Relaxed structures from a DFT study of these cases, among others:
- the reaction O(surface) + 2 HF(g) → 2 F(surface) + H2O(g) on fluorinated monoclinic ZrO2(001), with 7.5 bridging F per nm², after replacing 0.9 O per nm² by 2 F each
- the reaction O(surface) + F2(g) → 2 F(surface) + 1/2 O2(g) on fluorinated monoclinic ZrO2(001), with 7.5 bridging F per nm², after replacing 0.9 O per nm² by 2 F each
- the removal of one surface atom as ZrF4(g) on fluorinated monoclinic ZrO2(001), with 7.5 bridging F per nm², after replacing 0.9 O per nm² by 2 F each
- the reaction O(surface) + 2 HF(g) → 2 F(surface) + H2O(g) on fluorinated monoclinic ZrO2(001), with 7.5 bridging F per nm², after replacing 1.9 O per nm² by 2 F each
- the reaction O(surface) + F2(g) → 2 F(surface) + 1/2 O2(g) on fluorinated monoclinic ZrO2(001), with 7.5 bridging F per nm², after replacing 1.9 O per nm² by 2 F each
- the removal of one surface atom as ZrF4(g) on fluorinated monoclinic ZrO2(001), with 7.5 bridging F per nm², after replacing 1.9 O per nm² by 2 F each
- the reaction O(surface) + 2 HF(g) → 2 F(surface) + H2O(g) on fluorinated monoclinic ZrO2(001), with 7.5 bridging F per nm², after replacing 2.8 O per nm² by 2 F each
- the reaction O(surface) + F2(g) → 2 F(surface) + 1/2 O2(g) on fluorinated monoclinic ZrO2(001), with 7.5 bridging F per nm², after replacing 2.8 O per nm² by 2 F each

They can include metastable forms and reference structures, such as a clean host or a free molecule. Learned potentials proposed many of the starting structures, and made any amorphous part.

The surface at one coverage (F18O55Zr32), relaxed in r2SCAN+rVV10 with the first 28 atoms held:
105
Lattice="10.2553 0 0 0 10.4642 0 0 0 30" pbc="T T F"
F 4.083 1.177 2
F 9.21 1.177 2
F 4.082 6.41 2.001
F 9.21 6.41 2
O 4.286 3.775 2.25
O 9.414 3.775 2.249
O 4.287 9.007 2.25
O 9.413 9.007 2.25
F 1.43 0.992 2.605
F 6.557 0.99 2.606
F 1.429 6.222 2.605
F 6.558 6.223 2.606
Zr 3.063 4.962 3.159
Zr 8.192 4.962 3.159
Zr 3.063 10.194 3.159
Zr 8.191 10.194 3.16
Zr 0.015 2.413 3.381
Zr 5.142 2.413 3.381
Zr 0.015 7.645 3.381
Zr 5.143 7.645 3.382
O 1.687 3.578 3.772
O 6.816 3.578 3.772
O 1.687 8.81 3.772
O 6.815 8.811 3.773
O 3.662 1.249 4.48
O 8.789 1.249 4.48
O 3.662 6.481 4.479
O 8.79 6.48 4.48
O 4.073 3.917 4.79
O 9.198 3.92 4.792
O 9.205 9.146 4.789
O 4.066 9.152 4.799
O 0.897 1.599 5.277
O 6.015 1.602 5.282
O 0.885 6.837 5.284
O 6.021 6.832 5.277
Zr 2.497 2.802 5.704
Zr 7.618 2.801 5.697
Zr 2.483 8.04 5.706
Zr 7.625 8.03 5.701
Zr 4.757 0.23 6.136
Zr 9.921 0.212 6.131
Zr 4.769 5.459 6.13
Zr 9.884 5.459 6.133
O 6.413 4.248 6.49
O 1.288 4.254 6.475
O 1.307 9.478 6.511
O 6.413 9.48 6.479
O 3.19 1.334 7.112
O 8.33 1.322 7.082
O 3.191 6.572 7.092
O 8.32 6.565 7.096
O 3.655 3.879 7.373
O 8.764 3.879 7.376
O 3.661 9.123 7.408
O 8.788 9.109 7.368
O 0.439 0.952 7.985
O 5.556 0.961 7.984
O 0.429 6.198 7.99
O 5.546 6.198 7.987
Zr 2.104 5.002 8.312
Zr 7.2 4.993 8.349
Zr 7.222 10.228 8.307
Zr 2.124 10.242 8.409
Zr 9.454 2.387 8.735
Zr 4.334 2.4 8.798
Zr 4.318 7.658 8.774
Zr 9.495 7.656 8.777
O 0.828 3.591 9.117
O 6.009 8.777 9.148
O 5.969 3.605 9.188
O 0.865 8.834 9.19
O 7.862 1.292 9.678
O 2.765 6.539 9.696
O 7.901 6.523 9.724
O 2.786 1.297 9.771
O 3.163 4.003 9.942
O 8.332 9.213 9.935
O 8.355 3.944 9.978
O 3.245 9.188 10.034
O 10.237 1.648 10.645
O 5.139 1.675 10.686
O 5.186 6.839 10.715
O 10.24 6.944 10.726
Zr 6.833 8.022 10.945
Zr 1.564 2.944 11.014
Zr 6.817 2.793 11.094
Zr 1.722 8.044 11.092
Zr 8.898 0.267 11.304
Zr 9.075 5.35 11.312
Zr 3.769 5.476 11.327
Zr 3.845 0.314 11.538
F 5.444 9.402 11.668
O 0.377 4.307 11.782
F 5.452 4.266 11.821
F 0.277 9.492 11.828
O 7.713 1.463 12.241
O 2.565 6.665 12.247
F 2.171 1.386 12.255
F 7.745 6.665 12.3
F 2.921 3.868 12.408
F 7.862 9.182 12.378
F 7.852 4.113 12.463
F 2.69 9.296 12.497
F 4.544 0.854 13.227

The surface at one coverage (F20O54Zr32), relaxed in r2SCAN+rVV10 with the first 28 atoms held:
106
Lattice="10.2553 0 0 0 10.4642 0 0 0 30" pbc="T T F"
F 4.083 1.177 2
F 9.21 1.177 2
F 4.082 6.41 2.001
F 9.21 6.41 2
O 4.286 3.775 2.25
O 9.414 3.775 2.249
O 4.287 9.007 2.25
O 9.413 9.007 2.25
F 1.43 0.992 2.605
F 6.557 0.99 2.606
F 1.429 6.222 2.605
F 6.558 6.223 2.606
Zr 3.063 4.962 3.159
Zr 8.192 4.962 3.159
Zr 3.063 10.194 3.159
Zr 8.191 10.194 3.16
Zr 0.015 2.413 3.381
Zr 5.142 2.413 3.381
Zr 0.015 7.645 3.381
Zr 5.143 7.645 3.382
O 1.687 3.578 3.772
O 6.816 3.578 3.772
O 1.687 8.81 3.772
O 6.815 8.811 3.773
O 3.662 1.249 4.48
O 8.789 1.249 4.48
O 3.662 6.481 4.479
O 8.79 6.48 4.48
O 4.068 3.916 4.794
O 9.204 3.92 4.79
O 4.067 9.149 4.793
O 9.205 9.146 4.784
O 0.895 1.601 5.275
O 6.018 1.601 5.277
O 0.89 6.835 5.286
O 6.018 6.832 5.276
Zr 2.487 2.812 5.71
Zr 7.621 2.801 5.693
Zr 2.488 8.041 5.709
Zr 7.623 8.026 5.691
Zr 4.759 0.23 6.129
Zr 9.912 0.213 6.126
Zr 4.764 5.457 6.133
Zr 9.902 5.452 6.141
O 1.3 4.26 6.499
O 6.416 4.254 6.471
O 1.299 9.474 6.505
O 6.41 9.478 6.468
O 3.183 1.337 7.11
O 8.329 1.321 7.079
O 3.182 6.57 7.124
O 8.326 6.563 7.094
O 3.656 3.885 7.389
O 8.769 3.876 7.367
O 3.659 9.116 7.388
O 8.775 9.108 7.357
O 0.447 0.961 7.967
O 5.543 0.952 7.974
O 0.434 6.2 8.008
O 5.546 6.188 7.975
Zr 7.193 4.973 8.336
Zr 7.2 10.221 8.3
Zr 2.129 5.013 8.371
Zr 2.139 10.265 8.371
Zr 9.468 2.387 8.729
Zr 9.444 7.635 8.749
Zr 4.321 2.41 8.805
Zr 4.309 7.631 8.787
O 6.001 3.548 9.142
O 0.849 3.589 9.119
O 5.987 8.774 9.145
O 0.82 8.869 9.182
O 7.873 1.276 9.666
O 7.874 6.505 9.709
O 2.776 1.307 9.766
O 2.736 6.577 9.796
O 8.311 9.193 9.927
O 8.366 3.93 9.958
O 3.199 4.014 9.988
O 3.212 9.214 9.979
O 10.24 1.647 10.634
O 5.172 6.816 10.65
O 5.157 1.602 10.663
O 10.198 6.961 10.691
Zr 6.818 8.005 10.949
Zr 1.585 2.95 11.013
Zr 1.639 8.104 10.953
Zr 6.84 2.74 11.052
Zr 8.901 0.257 11.286
Zr 9.058 5.334 11.3
Zr 3.844 0.294 11.522
Zr 3.863 5.501 11.561
F 5.419 4.125 11.693
F 5.412 9.352 11.669
O 0.36 4.305 11.764
F 0.288 9.511 11.826
F 2.167 1.346 12.237
O 7.726 1.439 12.237
F 2.199 6.579 12.269
F 7.749 6.66 12.286
F 7.809 4.102 12.42
F 2.719 9.142 12.416
F 7.857 9.177 12.364
F 2.862 3.869 12.459
F 4.511 0.802 13.226
F 4.578 6.085 13.225

The surface at one coverage (F22O53Zr32), relaxed in r2SCAN+rVV10 with the first 28 atoms held:
107
Lattice="10.2553 0 0 0 10.4642 0 0 0 30" pbc="T T F"
F 4.083 1.177 2
F 9.21 1.177 2
F 4.082 6.41 2.001
F 9.21 6.41 2
O 4.286 3.775 2.25
O 9.414 3.775 2.249
O 4.287 9.007 2.25
O 9.413 9.007 2.25
F 1.43 0.992 2.605
F 6.557 0.99 2.606
F 1.429 6.222 2.605
F 6.558 6.223 2.606
Zr 3.063 4.962 3.159
Zr 8.192 4.962 3.159
Zr 3.063 10.194 3.159
Zr 8.191 10.194 3.16
Zr 0.015 2.413 3.381
Zr 5.142 2.413 3.381
Zr 0.015 7.645 3.381
Zr 5.143 7.645 3.382
O 1.687 3.578 3.772
O 6.816 3.578 3.772
O 1.687 8.81 3.772
O 6.815 8.811 3.773
O 3.662 1.249 4.48
O 8.789 1.249 4.48
O 3.662 6.481 4.479
O 8.79 6.48 4.48
O 4.073 3.915 4.788
O 9.201 3.918 4.791
O 9.197 9.149 4.789
O 4.078 9.15 4.783
O 0.885 1.606 5.279
O 6.019 1.605 5.285
O 0.891 6.836 5.283
O 6.016 6.838 5.282
Zr 2.487 2.804 5.696
Zr 7.621 2.809 5.705
Zr 2.499 8.033 5.693
Zr 7.616 8.039 5.7
Zr 4.778 0.219 6.134
Zr 9.885 0.225 6.128
Zr 4.779 5.443 6.131
Zr 9.904 5.455 6.139
O 1.298 4.257 6.486
O 6.433 4.254 6.482
O 1.288 9.491 6.458
O 6.427 9.49 6.488
O 3.189 1.329 7.093
O 8.307 1.334 7.122
O 3.191 6.55 7.105
O 8.31 6.564 7.107
O 3.642 9.098 7.347
O 3.65 3.879 7.371
O 8.793 3.877 7.376
O 8.773 9.114 7.375
O 5.545 0.949 8.001
O 0.421 0.953 7.967
O 0.409 6.174 8
O 5.562 6.171 7.978
Zr 2.086 10.232 8.296
Zr 2.1 5.001 8.354
Zr 7.261 5.011 8.358
Zr 7.239 10.236 8.362
Zr 4.329 7.598 8.742
Zr 4.308 2.41 8.755
Zr 9.454 2.399 8.78
Zr 9.396 7.625 8.779
O 0.892 3.528 9.133
O 5.99 3.567 9.126
O 0.848 8.79 9.113
O 5.965 8.803 9.116
O 2.736 1.283 9.706
O 2.718 6.54 9.746
O 7.881 1.32 9.783
O 7.864 6.521 9.75
O 3.216 9.198 9.901
O 3.224 3.973 9.974
O 8.354 3.971 9.96
O 8.314 9.23 9.975
O 5.066 6.892 10.64
O 10.216 6.889 10.648
O 0.033 1.611 10.653
O 5.082 1.676 10.667
Zr 1.714 2.781 10.947
Zr 6.795 2.822 10.915
Zr 1.636 8.028 10.902
Zr 6.702 8.166 11.02
Zr 3.932 0.087 11.286
Zr 8.983 0.274 11.545
Zr 3.854 5.511 11.532
Zr 8.952 5.513 11.516
F 0.309 4.165 11.618
F 5.432 4.176 11.689
F 0.34 9.437 11.657
O 5.488 9.531 11.76
F 2.175 6.542 12.234
F 7.285 6.556 12.222
F 2.596 1.349 12.281
F 7.31 1.316 12.259
F 2.738 9.125 12.343
F 2.704 3.908 12.41
F 7.854 3.878 12.387
F 8.016 9.079 12.438
F 9.681 0.848 13.217
F 4.501 6.032 13.235
F 9.626 6.012 13.214

The surface at one coverage (F24O52Zr32), relaxed in r2SCAN+rVV10 with the first 28 atoms held:
108
Lattice="10.2553 0 0 0 10.4642 0 0 0 30" pbc="T T F"
F 4.083 1.177 2
F 9.21 1.177 2
F 4.082 6.41 2.001
F 9.21 6.41 2
O 4.286 3.775 2.25
O 9.414 3.775 2.249
O 4.287 9.007 2.25
O 9.413 9.007 2.25
F 1.43 0.992 2.605
F 6.557 0.99 2.606
F 1.429 6.222 2.605
F 6.558 6.223 2.606
Zr 3.063 4.962 3.159
Zr 8.192 4.962 3.159
Zr 3.063 10.194 3.159
Zr 8.191 10.194 3.16
Zr 0.015 2.413 3.381
Zr 5.142 2.413 3.381
Zr 0.015 7.645 3.381
Zr 5.143 7.645 3.382
O 1.687 3.578 3.772
O 6.816 3.578 3.772
O 1.687 8.81 3.772
O 6.815 8.811 3.773
O 3.662 1.249 4.48
O 8.789 1.249 4.48
O 3.662 6.481 4.479
O 8.79 6.48 4.48
O 4.074 3.917 4.786
O 9.202 3.916 4.786
O 4.074 9.149 4.787
O 9.202 9.149 4.787
O 0.889 1.604 5.281
O 6.017 1.605 5.282
O 0.89 6.836 5.281
O 6.017 6.837 5.283
Zr 2.492 2.804 5.696
Zr 7.62 2.805 5.697
Zr 2.492 8.036 5.697
Zr 7.62 8.037 5.697
Zr 4.774 0.218 6.134
Zr 9.902 0.219 6.134
Zr 4.774 5.45 6.134
Zr 9.902 5.451 6.134
O 1.298 4.255 6.479
O 6.426 4.256 6.479
O 1.298 9.487 6.479
O 6.426 9.488 6.479
O 3.183 1.326 7.109
O 8.311 1.326 7.109
O 3.183 6.558 7.109
O 8.311 6.558 7.109
O 3.651 3.874 7.362
O 8.778 3.875 7.362
O 3.651 9.106 7.362
O 8.778 9.107 7.363
O 0.419 0.942 7.987
O 5.546 0.941 7.988
O 0.419 6.174 7.987
O 5.546 6.173 7.988
Zr 2.109 4.999 8.342
Zr 7.237 4.999 8.343
Zr 2.109 10.231 8.342
Zr 7.237 10.231 8.344
Zr 4.303 2.392 8.761
Zr 9.429 2.392 8.761
Zr 4.303 7.624 8.761
Zr 9.429 7.624 8.761
O 0.856 3.549 9.118
O 5.985 3.547 9.116
O 0.856 8.781 9.118
O 5.985 8.78 9.116
O 2.722 1.307 9.749
O 7.848 1.307 9.749
O 2.722 6.539 9.749
O 7.848 6.539 9.749
O 3.211 3.981 9.95
O 3.211 9.213 9.95
O 8.339 3.981 9.95
O 8.339 9.213 9.95
O 5.077 1.649 10.646
O 10.205 1.645 10.643
O 5.077 6.881 10.646
O 10.205 6.878 10.643
Zr 1.664 2.797 10.912
Zr 6.793 2.797 10.913
Zr 1.665 8.029 10.912
Zr 6.793 8.03 10.913
Zr 3.848 0.254 11.525
Zr 8.978 0.254 11.528
Zr 3.848 5.486 11.525
Zr 8.978 5.486 11.527
F 0.329 4.179 11.661
F 5.46 4.187 11.657
F 0.329 9.412 11.661
F 5.46 9.419 11.657
F 2.149 1.25 12.213
F 7.282 1.253 12.217
F 2.149 6.483 12.213
F 7.282 6.485 12.217
F 2.763 3.815 12.376
F 7.891 3.816 12.378
F 2.763 9.047 12.376
F 7.891 9.048 12.378
F 4.473 0.764 13.234
F 9.618 0.766 13.231
F 4.473 5.996 13.234
F 9.618 5.998 13.231

The surface at one coverage (F28O50Zr32), relaxed in r2SCAN+rVV10 with the first 28 atoms held:
110
Lattice="10.2553 0 0 0 10.4642 0 0 0 30" pbc="T T F"
F 4.083 1.177 2
F 9.21 1.177 2
F 4.082 6.41 2.001
F 9.21 6.41 2
O 4.286 3.775 2.25
O 9.414 3.775 2.249
O 4.287 9.007 2.25
O 9.413 9.007 2.25
F 1.43 0.992 2.605
F 6.557 0.99 2.606
F 1.429 6.222 2.605
F 6.558 6.223 2.606
Zr 3.063 4.962 3.159
Zr 8.192 4.962 3.159
Zr 3.063 10.194 3.159
Zr 8.191 10.194 3.16
Zr 0.015 2.413 3.381
Zr 5.142 2.413 3.381
Zr 0.015 7.645 3.381
Zr 5.143 7.645 3.382
O 1.687 3.578 3.772
O 6.816 3.578 3.772
O 1.687 8.81 3.772
O 6.815 8.811 3.773
O 3.662 1.249 4.48
O 8.789 1.249 4.48
O 3.662 6.481 4.479
O 8.79 6.48 4.48
O 4.08 3.923 4.792
O 9.208 3.923 4.792
O 4.076 9.143 4.781
O 9.204 9.143 4.781
O 0.879 1.64 5.307
O 6.007 1.641 5.308
O 0.867 6.865 5.308
O 5.994 6.865 5.308
Zr 2.489 2.835 5.712
Zr 7.617 2.835 5.713
Zr 2.493 8.026 5.691
Zr 7.621 8.026 5.691
Zr 4.786 0.209 6.108
Zr 9.914 0.209 6.109
Zr 4.774 5.441 6.15
Zr 9.902 5.441 6.15
O 1.35 4.342 6.459
O 6.478 4.342 6.458
O 1.326 9.498 6.455
O 6.454 9.498 6.456
O 3.183 1.33 7.097
O 8.311 1.33 7.097
O 3.204 6.575 7.115
O 8.332 6.575 7.115
O 3.668 3.892 7.374
O 8.796 3.891 7.374
O 3.666 9.112 7.357
O 8.793 9.112 7.357
O 0.377 0.821 7.983
O 5.504 0.821 7.983
O 0.422 6.154 8.064
O 5.549 6.153 8.064
Zr 2.109 10.258 8.349
Zr 7.237 10.258 8.349
Zr 2.111 5.003 8.418
Zr 7.239 5.003 8.418
Zr 4.304 2.36 8.719
Zr 9.431 2.36 8.719
Zr 4.346 7.691 8.691
Zr 9.474 7.691 8.691
O 1.012 3.313 8.898
O 6.139 3.312 8.898
O 1.007 8.67 9.108
O 6.134 8.67 9.108
O 2.759 1.276 9.756
O 7.887 1.276 9.756
O 2.933 6.549 9.757
O 8.06 6.549 9.757
O 3.317 3.911 9.974
O 8.445 3.911 9.974
O 3.328 9.224 9.968
O 8.455 9.224 9.968
O 0.062 1.575 10.525
O 5.19 1.575 10.525
F 0.899 5.034 10.565
F 6.027 5.034 10.566
F 5.061 7.179 10.843
F 10.189 7.179 10.843
Zr 1.593 2.902 10.894
Zr 6.72 2.902 10.894
Zr 1.907 8.086 10.95
Zr 7.035 8.086 10.95
Zr 3.957 0.338 11.512
Zr 9.085 0.339 11.512
Zr 4.069 5.27 11.569
Zr 9.197 5.27 11.568
F 0.519 9.509 11.559
F 5.647 9.509 11.559
F 5.085 3.508 12.117
F 10.213 3.508 12.117
F 2.355 1.493 12.217
F 7.483 1.494 12.217
F 2.562 6.632 12.238
F 7.689 6.632 12.238
F 2.581 4.102 12.382
F 7.709 4.102 12.382
F 2.873 9.176 12.413
F 8.001 9.176 12.413
F 4.96 5.895 13.114
F 10.088 5.895 13.113
F 4.659 0.793 13.204
F 9.786 0.794 13.204
